DFT results

r²SCAN+U gives Y2CoMnO6 in P21/c a modulus of elasticity in shear of 85.6 GPa, a Young's modulus of 223 GPa, a Poisson's ratio of 0.30, a theoretical density of 5.86 g/cm^3, an inverse volume compressibility of 190 GPa and a Ranganathan–Ostoja-Starzewski anisotropy index of 0.15. DFT-r2SCAN gives VNi4Al3 in P4/mmm a Ni quadrupolar coupling magnitude of 2.73 MHz and a highest-frequency Ni NQR line of 1.53 MHz. DFT-r2SCAN predicts that tetragonal Ge1 S1 Y1 in I4/mmm has a wavelength at the reflectance minimum of 480 nm and a reflectivity at the dip wavelength of 31 %. r²SCAN+U predicts that tetragonal Ag1 Bi1 Cu2 F8 in I422 has a ⟨V_Bader⟩(Ag) of 18.0 Å³, a ⟨V_Bader⟩(Bi) of 15.8 Å³, a ⟨V_Bader⟩(Cu) of 10.5 Å³ and a ⟨V_Bader⟩(F) of 13.3 Å³. DFT-r2SCAN predicts that CaYPd in C2/m has a saturation magnetisation μ_0M_s of 0.015 T and a spin polarization at E_F of -3 %. DFT-r2SCAN gives monoclinic As4 Ca2 Hf1 Ti1 in P2/m a d_NN(Ti–As) of 2.66 Å, a d_NN(Hf–As) of 2.71 Å and a d_NN(Ca–As) of 2.91 Å. r²SCAN+rVV10 predicts that tetragonal Cl3 H12 N5 O1 Os1 in I4mm has an energy above hull (E_hull) of 63 meV/atom, an E_coh of 3.66 eV atom⁻¹, a theoretical density of 2.92 g/cm^3 and an E_form (SOC) of -0.591 eV atom⁻¹. r²SCAN+U gives cubic Cl6 Hg2 K1 U1 in Fm3̄m an energy above hull (E_hull) of 142 meV/atom and a theoretical density of 4.06 g/cm^3.